Calculated properties

DFT-HSE06 run on RhSiTe (space group P2₁/c, No. 14) finished: calculated minimum direct band gap = 1.21 eV, calculated band gap with SOC = 0.95 eV, calculated smallest same-k valence-to-conduction gap with SOC = 1.19 eV
DFT-r2SCAN run on Li₃Mg₂BrO₆ (space group C2/m, No. 12) finished: per-atom electron population of the occupied Br(4p) states = 2.6, normalized first moment of the occupied Br 4p projected density of states about the VBM = -7.09 eV, per-atom electron population of the occupied O(2p) states = 5.1, normalized first moment of the occupied O 2p projected density of states about the VBM = -2.71 eV
r2SCAN+rVV10 shifted to the HSE06 gap run on Ba₂MnAs₂ (space group Ibam, No. 72) finished: calculated absorption edge offset above E_g = 0.19 eV, energy at which direct absorption first reaches 10 per micrometre = 1.88 eV, direct absorption coefficient at 589 nm = 20 per μm, maximum theoretical PV efficiency for a 0.5-micrometer-thick absorber (direct absorption only) = 29.0 %
r2SCAN+rVV10 run on Rb₂BiAuCl₆ (space group P1, No. 1) finished: calculated smallest same-k valence-to-conduction gap with SOC = 2.86 eV